First-principles data

RPBE on rescaled rev-vdW-DF2 geometries run on Nb substituting for one Ru atom at a depth of 0.7 Å in Ru(10-10) (remark: the same calculation in rev-vdW-DF2 missed its lab check on pure metals) finished: energy to replace one ruthenium atom with niobium using the elemental solids as reservoirs = -1.00 eV, E_seg (vs. equivalent site 4.6 Å deep, negative when this site is preferred) = -0.41 eV
hybrid DFT (HSE06) run on C_i near SiO2/4H-SiC on the polar (0001) and (0001̄) faces (model 3), 0.6 Å into the amorphous SiO2 from interface 2, the C face, (000-1), of 4H-SiC against SiO2, bonded to 1 C + 1 O at charge +2, bonded to 1 C + 1 H + 1 O + 1 Si at charge -2 (remark: one site in one model; a charge may be bound only by the small cell; this method missed its lab check) finished: C-13 A_iso for the atom with the most unpaired spin in the -1 charge state = 38.7 MHz
DFT-PBEsol run on Rh_4 on OH-covered monoclinic HfO2(-111) (terminal OH: 2.3 nm⁻², bridging OH: 2.3 nm⁻²), lowest form found, unreacted with the surface (remark: the same calculation in r2SCAN+rVV10 missed its lab check; rests on an intact structure that is metastable against reacting with the surface) finished: energy per atom above the bulk-metal reference = 2.40 eV, mean adsorption energy per atom relative to free atoms (positive = exothermic) = 4.28 eV, binding energy relative to separate adsorbed clusters of 2 and 2 atoms (positive if bound) = 2.34 eV
HSE06 ΔSCF run on bilayer model 2 of a-SiO2 on top of a-InGaZnO4, Si atom (bonded to 1 F at 1.57 Å and 3 O at 1.59 to 1.61 Å; bonded to the added F; 3.7 Å into the amorphous SiO2 from the interface) at an O vacancy with added 2 F (charge 0; 5.3 Å into the amorphous SiO2 from the interface) in a stack (remark: atoms' shifts narrowly missed their lab check; one small model of the interface; the frozen core made Si's shifts 12% too large in test molecules) finished: Si 2p core-level shift relative to the same atom in the defect-free structure = 0.34 eV
optB88-vdW on rev-vdW-DF2 geometries run on bare rutile TiO2(110), ordered monolayer of the phosphonic acid C6H6F9O3P (R-PO(OH)2 → RPO3H* + H*, R = 1H,1H,2H,2H-perfluorohexyl, H* on a surface anion), 2.09 molecules per nm², 2 per cell (remark: not checked against measurements; sensitive to the slab's thickness) finished: energy change per molecule on reaction of the gas with the uncoated surface (negative if energy is released) = -3.45 eV
DFT-PBEsol run on one adsorbed Cl atom on an Al(100) substrate (remark: the same calculation in r2SCAN+rVV10 missed its lab check on barriers) finished: surface migration energy by the hopping mechanism, easiest direction = 0.092 eV
transition-state theory on rev-vdW-DF2 run on Ge/H/Si(100)-(2×1) (single Ge adatom, one H per dimer atom) (remark: the same calculation in r2SCAN+rVV10 missed its lab check on barriers; the prefactor is assumed, and may be tenfold off) finished: adatom hop rate per path along the second-easiest diffusion direction at 25 °C = 8.3e-09 s⁻¹, adatom hop rate per path along the second-easiest diffusion direction at 100 °C = 0.00016 s⁻¹, adatom hop rate per path along the second-easiest diffusion direction at 250 °C = 14 s⁻¹, adatom hop rate per path along the second-easiest diffusion direction at 400 °C = 8000 s⁻¹
RPBE run on a single Ga adatom on Pd(100) (remark: the same calculation in r2SCAN+rVV10 missed its lab check on metal adatoms; the slab's magnetism may be an artefact) finished: Ead, free-atom reference (negative for exothermic adsorption) = -4.013 eV
rev-vdW-DF2 run on CH3OH adsorbed on Ir(211) precovered with 1.8 CH2CHCH2 per nm², 1.09 nm² cell (remark: this method missed its lab check on clean surfaces) finished: adsorption energy, with more negative values meaning stronger binding = -0.74 eV, adsorption energy penalty vs. the clean surface (positive = weaker binding) = 0.17 eV
PBE0-D3(BJ)//ωB97X-D3(BJ) run on product complex of the gas-phase protolysis Hf(N(CH3)2)3Cp + HI → Hf(N(CH3)2)2CpI + HN(CH3)2, singlet (remark: not checked against measurements) finished: enthalpy minus the summed enthalpies of the isolated reactants, all at 298 K = -143.3 kJ/mol
rev-vdW-DF2 run on the reaction Hf(N(CH3)2)2(NH3)* → Hf(N(CH3)2)2* + NH3* on Hf/N-terminated HfN(100) (remark: this method puts whole depositions too far uphill) finished: reaction energy for separately adsorbed reactants and products = -0.05 eV
r2SCAN+rVV10 run on clean Mo(110) surface, Si atom (bonded to 3 O and C) of intact adsorbed Si(nPr)(OMe)3, coverage 0.65 per nm² (remark: at best metastable, as a reacted form is lower) finished: smallest bond length d(Si–O) = 1.65 Å, d_max(Si–O) = 1.66 Å, Si–C bond length = 1.86 Å, vertical offset Δz from the highest non-H atom of the pre-adsorption surface = 3.0 Å
HSE06-D3(BJ)//r2SCAN+rVV10 run on LiF(100), ligand transfer F* + SiCl(CH3)3 → Cl* + SiF(CH3)3, which hands Cl to a top Li atom (originally bonded to 5 F), 1.18 nm² cell (remark: r2SCAN+rVV10 missed its lab check on barriers) finished: activation energy from the adsorbed state = 1.35 eV, relative energy of the transition state, with the separated reactants as zero = 0.76 eV, reverse activation energy from the adsorbed products = 0.59 eV
HSE06 on r2SCAN geometries run on a-In–Ga–Zn–O with cation ratio In:Ga:Zn = 2:1:3, O atom (bonded to 1 In, 1 Ga and 2 Zn; 3.93 Å from the defect) at interstitial H (charge +1; as a hydroxyl; nearest metals Zn at 2.5 Å, Zn at 2.5 Å, Zn at 2.6 Å, In at 2.7 Å and In at 3.2 Å) (remark: such values missed their lab check; a learned potential made the glass; includes a lasting rearrangement of the glass) finished: oxygen-17 quadrupolar coupling C_Q = 3.43 MHz
optB88-vdW//rev-vdW-DF2 run on H2 adsorbed on Rh(111) precovered with 2.5 Me-amd per nm², 1.57 nm² cell, Me-amd: N,N'-dimethylacetamidinate (remark: the same calculation in rev-vdW-DF2 missed its lab check on clean surfaces; it may split as it lands; the clean surface's cell may differ in width) finished: adsorption energy penalty vs. the clean surface (positive = weaker binding) = 0.10 eV
HISS run on near-interface trivalent silicon (two Si back bonds, one O back bond), Al2O3/SiO2 bilayer on Si(001), 0.5 Å into the Si from interface 1, the upper (001) face of Si against SiO2, total charge 0, reaction: Si• + H2 → Si-H + H (remark: one path at one site in one model; the released atom ends up bonded, not free; the same calculation in HSE06 missed its lab check) finished: formation energy of the initial state from the neutral dangling bond and gas-phase H2 = 0.20 eV, ETS − E(DB⁰) − E(H2, gas) = 1.06 eV, EFS − E(DB⁰) − E(H2, gas) = 0.33 eV
ωB97M-V/C-PCM//B3LYP-D4 run on rupture of the Si-O bond in Si(OH)3-OCH3, a deposited SiO2 cluster model, by H3PO4 (aq), 3 further explicit waters, etchant at 1 mol/L, associative path (remark: this method missed its lab check) finished: ΔG(separated reactants → reactant complex) at 25 °C = 4.3 kJ/mol, Gibbs free energy of the first intermediate (adduct) relative to the separated reactants at 25 °C = 41.6 kJ/mol, ΔG of TS2 vs. separated reactants (H transfer, 25 °C) = 63.4 kJ/mol, Gibbs free energy of the second intermediate (adduct) relative to the separated reactants at 25 °C = 46.0 kJ/mol, free energy of the product complex with respect to the isolated reactants at 25 °C = 9.5 kJ/mol
r2SCAN+rVV10 run on hydroxylated α-cristobalite SiO2(101) (single silanols, 4.9 OH/nm²), reaction O-AlBr2* + NH3 → O-AlBr(NH2)* + HBr (co-reactant's ligand exchange; following O-H* + AlBr3 → O-AlBr2* + HBr; the grafted Al is bonded to one O and one OH of the surface), 1.63 nm² cell (remark: not checked against measurements; other bonds change too) finished: E(separated products) − E(separated reactants) = -0.69 eV
TASK run on germanium vacancy close to the Ge(001)/Al2O3 interface, 4.7 Å into the Ge from interface 1, the upper (001) face of Ge against Al2O3, at a site bonded to 4 Ge (remark: one site in one model; shallow levels aren't counted) finished: stable charge state at the Ge VBM = -2 e, q at EF = E_CBM of Ge = -3 e
DFT (LDA) run on monoclinic (P21/c) ZrO2, clamped to the polar phase's (011) plane at -2% biaxial strain, in its own lowest orientation (remark: not checked against measurements) finished: energy difference from the polar Pca2_1 film, E − E_film(Pca2_1) = -27.0 meV per formula unit
B3LYP-D4/C-PCM run on the first intermediate in the aqueous cleavage of the Si-Si bond of SiH-Si at a corner of a ten-atom cage cut from silicon and capped with H, as on a (111) face (a cluster model of silicon) by water (helped by H3PO4), 3 further explicit waters, etchant at 1 mol/L, associative path; at this point: adduct finished: Si–Si_LG distance (LG: leaving group) = 2.888 Å, internuclear separation R(Si–O) of the new bond = 1.731 Å, angle θ between the newly formed bond and the bond to the leaving group (LG) = 82 °
HSE06 on r2SCAN geometries run on a-In–Ga–Zn–O with cation ratio In:Ga:Zn = 1:3:6, O atom (bonded to 1 Ga and 2 Zn at 1.84 to 1.94 Å), defect-free, quenched sample 7 (remark: such values missed their lab check; a learned potential made the glass) finished: oxygen-17 quadrupolar coupling C_Q = 3.28 MHz
optB88-vdW//rev-vdW-DF2 run on CH3* dissociating to CH2* + H* on Al/Cu-terminated η2-CuAl(001) (b < c < a) (remark: the same calculation in rev-vdW-DF2 missed its lab check) finished: forward barrier Ea,fwd, referenced to the adsorbed reactant = 1.79 eV
DFT-PBEsol run on copper (space group Fm-3m), cobalt as a solute on the (111) face, unreconstructed, with the B step (close-packed, with a triangular microfacet), on the vicinal (332) surface with terraces 11.7 Å wide, one Co per 7.6 Å of step, with Co in place of a step-edge Cu atom finished: z − z(unrelaxed step edge) = -0.19 Å, in-plane offset Δx from the unrelaxed step edge in the step-down direction = -0.14 Å, shortest Co-Cu interatomic distance = 2.35 Å
HSE06-D3(BJ)//r2SCAN+rVV10 run on β-Si3N4(0001) surface with 6.0 NH2/nm² and 6.0 NH/nm², reaction Ta-N-H* + TiCl4 → Ta-N-TiCl3* + HCl (next cycle's ligand exchange; following N-H* + TaCl5 → N-TaCl4* + HCl and then N-TaCl4* + NH3 → N-TaCl3(NH2)* + HCl and then N-TaCl3(NH2)* + NH3 → N-TaCl2(NH2)2* + HCl and then N-TaCl2(NH2)2* + NH3 → N-TaCl(NH2)3* + HCl and then N-TaCl(NH2)3* + NH3 → N-Ta(NH2)4* + HCl; the grafted Ta is bonded to one NH of the surface), 1.50 nm² cell (remark: the saddle covers only a later part of the step) finished: theoretical energy gap of the thin slab including surface states at the reaction's saddle point = 2.17 eV
LAK on r2SCAN geometries run on a-In–Ga–Zn–O with cation ratio In:Ga:Zn = 3:1:1, O atom (bonded to 4 In; 3.55 Å from the defect) at interstitial H (charge +1; as a hydroxyl; nearest metals Zn at 2.4 Å, In at 2.6 Å, In at 2.7 Å, In at 2.8 Å and In at 3.4 Å) (remark: such values missed their lab check; a learned potential made the glass) finished: oxygen-17 quadrupolar coupling C_Q = -1.61 MHz
r2SCAN ΔSCF on r2SCAN+rVV10 geometries run on bare (10-10) face of GaN, Si atom (in C6H16NSi; bonded to 2 H and N, and to N of the surface) of reacted SiH3(NiPr2) (split into C6H16NSi (on Ga and N) and H (on Ga)), coverage 1.01 per nm² (remark: not checked against measurements; other products may be lower) finished: Si 2p3/2 core-level shift with respect to gaseous SiH3(NiPr2) (its Si bound to 3 H and N) = -0.12 eV, initial-state part of the Si 2p3/2 binding-energy shift relative to Si bonded to 3 H and N in gas-phase SiH3(NiPr2) = 1.48 eV, ΔBE_final(Si 2p3/2) vs. gas-phase SiH3(NiPr2), Si with 3 H and N neighbours = -1.60 eV
rev-vdW-DF2 run on bare AlN(10-10), ordered monolayer of the thiol C11H24S (R-SH → RS* + H*, R = undecyl, H* on a surface anion), 3.24 molecules per nm², 1 per cell (remark: this kind of calculation missed its lab check; such changes were mostly too negative) finished: Φ_coated − Φ_uncoated (step in E_vac at zero band bending) = -0.86 eV
PBEsol on HSE06 geometries run on rutile SnO2 (space group P42/mnm), Pt on Sn's site, charge +1, spin 1/2, about D2h symmetry, nucleus: Sn with 6 O at 2.06 to 2.08 Å, 3.2 Å from the atom with the most spin, mean of 2 alike (remark: the isotropic part lacks core polarization) finished: isotropic ¹¹⁹Sn hyperfine coupling constant A_iso = 40.6 MHz, anisotropic part (A∥ − a)/2 of the ¹¹⁹Sn hyperfine interaction = 0.26 MHz
LAK on r2SCAN geometries run on a-In–Ga–Zn–O with cation ratio In:Ga:Zn = 5:1:6, In atom (bonded to 5 O; 3.79 Å from the defect) at interstitial H (charge -1; as a hydroxyl; nearest metals Zn at 2.6 Å, In at 2.7 Å, Ga at 2.8 Å, Zn at 2.8 Å and In at 2.8 Å) (remark: such values missed their lab check, which had only other elements; a learned potential made the glass; it may ionize in a larger cell; metals trap two of the electrons, and in HSE06 such forms are almost never as stable as charge +1) finished: quadrupole coupling constant C_Q of ¹¹⁵In = -261 MHz
HSE06 on r2SCAN geometries run on a-In–Ga–Zn–O with cation ratio In:Ga:Zn = 1:2:1, O atom (bonded to 1 In, 1 Ga and 1 Zn; 3.59 Å from the defect) at an O vacancy (charge +2; the missing O was bonded to 2 In, 1 Ga and 1 Zn; nearest metals Ga at 2.1 Å, In at 2.3 Å, Zn at 2.6 Å, In at 3.1 Å and Zn at 3.3 Å) (remark: such values missed their lab check; a learned potential made the glass) finished: oxygen-17 quadrupolar coupling C_Q = 5.54 MHz
DD-RSH-CAM run on GaAl3P4 (space group P-43m), Ir_Ga, an ordered alloy finished: emission FWHM at 300 K for electron capture in charge state +1 = 0.28 eV